Calculated properties

We ran hybrid DFT (HSE06) on Cu2HfPt (No. 123) and found that its density of states N(E) averaged over approximately EF ± 0.2 eV is 0.730 states/eV per atom.
We ran DFT (r2SCAN) on BCFe2La4Zn2 (No. 139) (remark: doubtful; without LO-TO splitting) and found that its highest optical phonon frequency at Γ is 649 cm^-1.
We ran PET-OMat-S (machine-learned potential) on CrTa2V3 (No. 166) and found that its heat of formation is -0.2 eV per atom.
When Cr2Tl (No. 139) is calculated with hybrid DFT (HSE06) (remark: without LO-TO splitting), the highest optical phonon frequency at Γ is 374 cm^-1.
When MgMoN2 (P63/mmc) (at 3 GPa) is calculated with DFT (PBEsol), the C33 is 554.0 GPa, the C44 is 188.9 GPa, the Poisson's ratio (Voigt–Reuss–Hill average) is 0.202, the longitudinal wave velocity of the polycrystalline aggregate is 9.191 km/s, the transverse elastic wave velocity in the polycrystal is 5.614 km/s and the Debye temperature ΘD from the average sound velocity is 873.0 K.
We ran r2SCAN+SOC on AuCaSr2 (No. 38) and found that its average volume per atom is 40 Å^3/atom.
When PtTa (No. 123) is calculated with DFT (r2SCAN), the lattice parameter a is 2.804 Å, the lattice parameter c is 4.102 Å, the density is 19.36 g/cm³, the average distance from each atom to its closest neighbor is 2.804 Å and the average distance between Ta and its 12 nearest neighbours is 2.836 Å.
We ran DFT (PBEsol) on Ba2SrH3O3Br3 (R3) and found that its calculated E_gap is 4.1 eV.
We ran PET-OMAD-S (machine-learned potential) on Ba3La (No. 25) (remark: without LO-TO splitting) and found that its highest optical phonon frequency at Γ is 79 cm^-1.
We ran LDA (VWN) on Al2Mn3Nb (No. 123) (remark: doubtful: the result may owe much to the strain of another method's geometry) and found that its largest local spin magnetic moment μ_spin is 2.649 Bohr magnetons.
When Al4As6In3Sb (No. 8) is calculated with DFT (r2SCAN), the average volume per atom is 26 Å^3/atom.
When BaCu3 (No. 166) (on the lattice of BaPt3) is calculated with DFT (r2SCAN), the density of states N(E) averaged over approximately EF ± 0.2 eV is 0.445 states/eV per atom, the orientationally averaged unscreened plasma frequency is 4.389 eV, the bare in-plane plasma frequency ωp,ab is 5.027 eV, the Drude plasma energy ħω_p along the c axis is 2.689 eV, the direction-averaged ρλ is 17.58 10⁻¹⁶ Ω m² and the basal-plane ρλ is 13.99 10⁻¹⁶ Ω m².
We ran HSE12s on AlInMn (No. 131) (remark: not the ground state) and found that its density of states N(E) averaged over approximately EF ± 0.2 eV is 0.411 states/eV per atom, its spin polarisation in the vicinity of the Fermi level is -8.11 % and its largest local spin magnetic moment μ_spin is 4.271 Bohr magnetons.
When Cl6MgRbRh (No. 149) is calculated with hybrid DFT (HSE06), the calculated direct gap Eg,dir is 3.635 eV.
We ran DFT (r2SCAN) on As3HgO6Tl (No. 146) and found that its hole conductivity effective mass (directional harmonic mean) is 1.350 m_0.
When Mo5V3 (No. 229) is calculated with DFT (PBEsol) (remark: without LO-TO splitting), the highest optical phonon frequency at Γ is 298 cm^-1.
We ran DD-r2SCANH+SOC on GaO4V (No. 13) (on the lattice of GaTaO4) and found that its calculated E_gap is 3.1 eV.
We ran rVV10 on Pt2S2SeSnTe3 (No. 8) and found that its calculated E_gap is 0.0 eV.
When Br7Ca2Cl (No. 1) is calculated with PET-MAD-S 1.6 (machine-learned potential), the heat of formation is -1.5 eV per atom.
When MgMoO4Sc (No. 74) is calculated with hybrid DFT (HSE06), the heat of formation is -2.6 eV per atom.
When Ba2SrIn2 (P-3m1) is calculated with MACE-MPA-0 (machine-learned potential), the lowest Γ-point phonon frequency excluding acoustic modes (imaginary reported as negative) is 51.85 cm^-1.
When CaInPd2 (No. 123) is calculated with mBEEF, the average volume per atom is 19 Å^3/atom.
We ran DFT (r2SCAN) on Au5Sn (No. 155) (+0.75% uniaxial strain along [0001]) and found that its density of states N(E) averaged over approximately EF ± 0.2 eV is 0.262 states/eV per atom.
When Ba3Cu2O5S2Sc2 (No. 139) (-0.75% uniaxial strain along [001]) is calculated with MACE-MPA-0 (machine-learned potential), the average volume per atom is 17 Å^3/atom.